Within MACE-MPA-0 (machine-learned potential), Ag$_2$Al$_2$SeS$_3$ in C2 is found to have a cell volume per atom of 22.7 Å^3/atom.
Within PET-OMAD-S (machine-learned potential), CdHgSe$_2$ in P$\bar{4}$m2 (+1% isotropic strain within the (001) plane) is found to have a strain energy E$_s$ of 0.678 meV per atom and an average in-plane normal stress (+ tensile, − compressive) of 0.378 GPa.
Within r²SCAN, Ag$_2$NiV$_3$O$_8$ in R$\bar{3}$m is found to have a calculated lowest unoccupied minus highest occupied band energy on the Brillouin-zone sampling grid (can exceed the band gap, 0 if smaller than 0.1 eV) of 0.00 eV.
TbFe2RhGe2 in Cmmm was studied in PBE, where its E$_{form}$ equals -0.48 eV atom⁻¹.
scheelite-type BaWO4 in I41/a was studied in r²SCAN, where its cell volume per atom equals 16.9 Å^3/atom.
Within HSE06, Ag$_2$HgSiO$_4$ in Pc (uniaxially strained by +1.6% along [010]) is found to have a calculated E$_{gap}$ of 1.06 eV.
Li4Ga4SSe7 in P3m1 (on the lattice of In4Ga4SSe7) was studied in r²SCAN+D3(BJ), where its mean NN distance equals 2.492 angstrom and its Li-site bond length averaged over the 4 nearest neighbours equals 2.480 angstrom.
Ta in Fm-3m was studied in PBEsol (remark: doubtful: the cell is unstable against strain in DFT), where its C$_{11}$ equals 107.3 GPa, its C$_{12}$ equals 251.3 GPa and its C$_{44}$ equals 51.76 GPa.